* Mg3Ni2Ga (Fd-3m), r2SCAN structure: PBEsol mean Fermi velocity 5.29 ×10⁵ m/s
* the gas-phase dissociation GeCl2(PMe3) → GeCl2 + PMe3: PBE0-D3(BJ)//ωB97X-D3(BJ) (remark: not checked against measurements) bond dissociation energy at 0 K 1.25 eV
* HCHO adsorbed on Mo/N-terminated β-Mo2N(001): rev-vdW-DF2 (remark: this method missed its lab check on binding energies) harmonic free energy of adsorption at 10 Pa (200 °C) -1.03 eV, harmonic free energy of adsorption at 10 Pa (300 °C) -0.77 eV, harmonic free energy of adsorption at 10 Pa (400 °C) -0.51 eV
* free-standing (011) slab of polar orthorhombic (Pca21) ZrO2 with 8 cation layers, polar axis along c, 4 H2O adsorbed on each surface and 1 H⁺ transferred from the positive to the negative surface per 38 Å² cell: r2SCAN+rVV10 (remark: not checked against measurements) polar displacement in the film's middle as a share of the bulk's (along the bulk's direction) 107 %, polar displacement of the cations relative to the anions in the film's middle (in-plane magnitude) 0.215 Å, polar displacement of the cations relative to the anions in the film's middle (toward the positive face) 0.224 Å
* BiPd (P2_1/c), crystal structure from r2SCAN, cell edges a, c, b in order of increasing length: LAK + Boltzmann transport with a constant relaxation time (remark: the same calculation in r2SCAN missed its lab check on Hall coefficients for a constant mean free path) ordinary weak-field Hall coefficient at 295 K (negative if electron-like) (averaged over directions) 0.968 ×10⁻¹⁰ m³/C
* fluorinated β-Ga2O3(010), with 11.6 F per nm², reaction Ga(Me2amd)* + F* + H(Me2amd)(g) → Ga(Me2amd)2* + HF(g) (Me2amd = N,N'-dimethylacetamidinate) at a top Ga atom (originally bonded to 3 F and 2 O), 1.37 nm² cell: HSE06-D3(BJ)//r2SCAN+rVV10 (remark: not checked against measurements; a state may be metastable; the surface is metastable, as it has a lower form) reaction energy of the ligand's uptake 0.15 eV
* outward diffusion of N at the Rh(100) surface, 1.7 N atoms/nm², from its most stable site up to 2.15 Å deep to that on the surface: BEEF-vdW on rescaled rev-vdW-DF2 geometries overall barrier (without zero-point energy) 0.12 eV
* a-Al2O3 with a surface OH coverage of 7.2 per nm², reaction C3H9Si* + H2O → C3H10OSi + H* at a full inhibitor layer of (dimethylamino)trimethylsilane (bound by SiMe3(NMe2) + H* → SiC3H9* + C2H7N; 2.7 per nm²), in-plane cell area 1.11 nm²: optB88-vdW//r2SCAN+rVV10 (remark: r2SCAN+rVV10 missed its lab check on layers' densities and losses; a higher saddle may lie on the way; a lower path may exist; one patch of a glass that a learned potential made; the slab has a lower form) activation barrier (from the adsorbed state) 1.74 eV, transition-state energy (relative to the separated reactants) 0.93 eV
* near-interfacial V_O in an amorphous HfO2/InGaZnO4 bilayer, both layers amorphous, 3-coordinated site (all Ga) in amorphous InGaZnO4, 4.0 Å away from interface 1: r2SCAN (remark: one site in one model; a metastable level in HSE06; the glass itself may hold the carrier; not converged with the cell's size; the same calculation in HSE06 missed its lab check) transition level above valence band of amorphous InGaZnO4 (+1/0) 1.39 eV
* reaction cyclo[C(C(C)(CH2))CH(O)CC(C)CHCH]* → CH2C(C)CCHCHC(C)CCHO* on Ru(0001): rev-vdW-DF2 (remark: not checked against measurements) reaction energy (each species adsorbed separately) -0.55 eV
* the gas-phase dissociative electron attachment e⁻ + Nb(NtBu)(NEt2) → Nb(NtBu) + NEt2⁻: B2GP-PLYP-D3(BJ)//ωB97X-D3(BJ) (remark: not checked against measurements; a ground state's spin is unsure) thermochemical threshold energy at 0 K 2.79 eV
* zincite (ZnO), niobium substitutional on zinc (Nb_Zn), q = +3, n_def = 1 × 10²⁰ cm⁻³, no scattering by free carriers: HSE06 (partly with r2SCAN force constants) + T-matrix and Boltzmann transport (remark: the same calculation in r2SCAN missed its lab check on dopants that give free carriers; the change in the bonds probably reaches beyond the atoms calculated) mean phonon-defect scattering rate from the mass change alone (1.5 THz) 0.18 ns⁻¹, mean phonon-defect scattering rate from the mass change alone (2 THz) 0.76 ns⁻¹, mean phonon-defect scattering rate from the mass change alone (3 THz) 11 ns⁻¹, mean phonon-defect scattering rate from the mass change alone (4 THz) 9.2 ns⁻¹
* hexafluorobutadiene adsorbed on bare TiN(100), 0.86 intact molecules per nm²: rev-vdW-DF2 (remark: partly dissociated, with a bond stretched by over 18%; at best metastable, as a reacted form is lower in r2SCAN+rVV10) shortest bond from adsorbate C to surface Ti 2.27 Å
* AlRu (Pm-3m), vacancy-mediated platinum diffusion, replacing ruthenium, paired with a vacancy on the Ru sublattice, rich limits from elemental solids or vacancy formation energy falling to zero, secondary compounds ignored: RPBE on r2SCAN geometries (remark: the same calculation in r2SCAN missed its lab check; diffusion in real samples may be far faster) activation energy of diffusion with equilibrium vacancies (Ru-rich) 3.71 eV, activation energy of diffusion with equilibrium vacancies (Al-rich) 2.44 eV
* HfO2/SiO2/Si(110), mean line of the regular O atoms inside the amorphous SiO2 on the channel's upper face in a stack: PBEsol on HSE06 geometries (remark: one small model of the interface) standard deviation over atoms of the initial-state O 1s shift 0.23 eV
* single K adatom on free-standing monolayer h-BN with an H-terminated six-atom ring vacancy (6 rim atoms, one H each): rev-vdW-DF2 on r2SCAN+rVV10 geometries (remark: the same calculation in r2SCAN+rVV10 missed its lab check) binding energy (at its deepest site, against the free atom, positive if bound) 0.24 eV, energy relative to the free atom (at the transition state for passing through) 1.46 eV, energy relative to an adatom on the pristine sheet (at its deepest site) -0.02 eV, energy relative to an adatom on the pristine sheet (at the transition state for passing through) 1.68 eV
* SiC (P63mc), F on C's site at the C core of the basal 30° Shockley partial, 4H polytype, Burgers vector 1/3⟨1-100⟩, line along ⟨11-20⟩, glide plane (0001), core structure: glide set, with its core atoms paired along the line, one defect per 12.3 Å of line: r2SCAN distance from F to its nearest atom (at the core, charge +1) 1.82 Å, Löwdin charge of F (at the core, charge +1) -0.41 e, distance of its best site from the core's centre (charge +1) 0.5 Å, excess Voronoi volume of its best site in the clean core (charge +1) -3.6 %
* MoI2(ads) on Mo(321): rev-vdW-DF2 (remark: this method missed its lab check; some starts fell apart, so it may be short-lived) formation energy (against Mo(s), HI(g) and H2(g)) -4.95 eV
* dissociation of an isolated SbOBr3 molecule into SbOBr2 and Br⁻ upon capture of a free electron: PBE0-D3(BJ)//ωB97X-D3(BJ) (remark: not checked against measurements) thermochemical threshold energy at 0 K -1.13 eV
* otherwise Br-saturated Si(001)(2×1), reaction GeH4(g) → GeH3* + H* (dissociative adsorption) at the two atoms of one dimer (bare Si and bare Si), in-plane supercell area 2.36 nm²: transition-state theory on r2SCAN+rVV10 (remark: this method missed its lab check on barriers) log10 of the rate constant of crossing the barrier in s⁻¹ (from the adsorbed state, 1000 °C) 11.5
* clean, unfunctionalized surface of amorphous HfO2, HfCl4 adsorbed, supercell area 1.19 nm², p_gas = 10 Pa: transition-state theory on optB88-vdW//r2SCAN+rVV10 (remark: not checked against measurements; one patch of a glass that a learned potential made; the adsorbed molecule has a nearly broken bond) log10 of the equilibrium fractional coverage by the intact molecule, ignoring reactions (250 °C) 0.0
* aqueous conversion of C4H4O4 (singlet, protonated at carboxyl O ×2) to C4H4O4 (singlet, closed by a hydrogen bond from an acidic OH to another of its oxygens, protonated at carboxyl O ×2), ligand, in any protonation state: maleate: PBE0-D3(BJ)/SMD//B3LYP-D4 with no outer waters (remark: not checked against measurements) standard Gibbs energy change at 25 °C -4.3 kJ/mol
* Σ17(334) symmetric grain boundary with a [1-10] tilt axis in FCC Al: PBEsol + Landauer transport (remark: the same calculation in r2SCAN missed its lab check) specific resistance 0.279 fΩ m², mean electron reflection probability 29.1 %, Landauer conductance per area 1.045 ×10¹⁵ S/m²
* tetragonal Hf0.5Zr0.5O2 (P42/nmc), film constrained in plane to the (001) net of the polar phase, biaxially strained by -1%, own lowest-energy orientation, alloy modeled by one Hf16Zr16O64 SQS: r2SCAN+rVV10 volume per cation site 32.96 Å³, mean in-plane stress (positive if tensile) -3.6 GPa
* gas-phase reaction [Al(vinyl)3]2 → 2 Al(vinyl)3: CCSD(T)//PBE0-D3(BJ) (remark: not checked against measurements) dissociation enthalpy at 298 K 96.3 kJ/mol
* decomposition of SiHCl3* into SiCl3* and H* over Si/Ti-terminated TiSi2(131) in the C54 phase (lattice constants ordered a < b < c): harmonic transition-state theory on optB88-vdW//rev-vdW-DF2 (remark: the same calculation in rev-vdW-DF2 missed its lab check on barriers; further bonds break past the saddle) log10 of the forward rate constant in s⁻¹ (200 °C) 12.2, log10 of the forward rate constant in s⁻¹ (300 °C) 12.4, log10 of the forward rate constant in s⁻¹ (400 °C) 12.5, log10 of the backward rate constant in s⁻¹ (300 °C, per site at unit coverages) 1.4, log10 of the reaction probability per collision from the gas (300 °C) 0.0
* a-WO3 with 4.1 OH/nm² (W native oxide model), reaction C2H3O2* + H2O → AcOH + OH* at a full inhibitor layer of acetic acid (bound by AcOH + OH* → C2H3O2* + H2O; 3.4 per nm²), supercell area 1.46 nm², p_gas = 10 Pa: transition-state theory on r2SCAN+rVV10 (remark: this method missed its lab check on layers' densities and losses; a higher saddle may lie on the way; one patch of a glass that a learned potential made; other bonds change too; the loss may only thin the layer) log10 of the net rate per site in s⁻¹, ignoring competing reactions (150 °C) -10.4, log10 of the net rate per site in s⁻¹, ignoring competing reactions (250 °C) -8.3, log10 of the net rate per site in s⁻¹, ignoring competing reactions (350 °C) -6.9, log10 of the net rate per site in s⁻¹, ignoring competing reactions (450 °C) -5.8
* amorphous In-Ga-Zn oxide (In:Ga:Zn = 2:1:2), In atom (bonded to 5 O; 2.65 Å from the defect) at an O vacancy holding two H (charge +2; as one H on metal and a hydroxyl; the missing O was bonded to 3 In and 1 Ga; nearest metals Ga at 1.8 Å, In at 2.3 Å, In at 2.5 Å, In at 2.5 Å and Ga at 3.6 Å): r2SCAN (remark: such values missed their lab check, which had only other elements; a learned potential made the glass) quadrupole coupling C_Q of ¹¹⁵In 301 MHz, field-gradient asymmetry η 0.29
* Co (P6_3/mmc), free-standing 0.93 nm diameter [10-10] nanowire, 28 atoms per unit cell: PBEsol largest atomic magnetic moment 1.88 μB, lowest atomic magnetic moment (negative if opposed to the largest) 1.61 μB, net sum of the atomic magnetic moments (per 28-atom cell) 48.04 μB
* S substituting for Co at the Σ11 (113)[1-10] symmetric tilt grain boundary in fluorite CoSi2, most stable site, one solute atom per 0.94 nm²: r2SCAN shortest S-Si distance from the solute 2.18 Å, shortest S-Co distance from the solute 2.22 Å, Bader charge of the S solute -1.35 e, Voronoi volume of the S solute 14.1 Å³
* the reaction CHC* → CH* + C* on Si-terminated Mo5Si3(110): RPBE//rev-vdW-DF2 (remark: the barrier may be far too high, as the path may not begin at the reactant's lowest pose) activation barrier from the adsorbed reactant 1.64 eV
* fourth intermediate in the aqueous cleavage of the Si-N bond of Si(NH2)3-NHCH3 (a cluster model of SiCN) by HF with H3O⁺, 3 further explicit waters, etchant at 1 mol/L, its parts already together, associative path; at this point: adduct: B3LYP-D4/C-PCM Si-N distance (bond to the leaving group) 1.981 Å